First-principles data

BaHfSb2O8 (space group C2/m)
functional: SevenNet-0+D3(BJ) (machine-learned potential)
formation energy: -2.18 eV/atom

YScZn2 (space group Fm-3m)
functional: PBEsol
formation energy: -0.35 eV/atom

Na2Mg2PBi (space group P4mm)
functional: vdW-DF3-opt1
remark: doubtful: it includes the strain energy of another functional's geometry
formation energy: -0.51 eV/atom

MgCuAl (space group Cmcm)
functional: PET-OMAD-S (machine-learned potential)
formation energy: -0.15 eV/atom

Li3LuAs2 (space group P-3m1)
functional: PET-MAD-S 1.6 (machine-learned potential)
formation energy: -1.12 eV/atom

Pb3CdTe3S (space group Pmmm)
functional: SevenNet-l3i5 (machine-learned potential)
formation energy: -0.41 eV/atom

MgNaAgSnS4 (space group I-4)
functional: HSE06
formation energy: -0.87 eV/atom

TiRu2RhAl2 (space group Cmmm)
functional: r²SCAN+SOC
formation energy: -0.93 eV/atom